Simulation summary

## AlIn2Ga3As6 in P31m
HSE06+D4 results
remark: doubtful: it includes the strain energy of another functional's geometry
energy of mixing from InGaAs2 and AlGaAs2 in the P3m1 structure: -5.157 meV/atom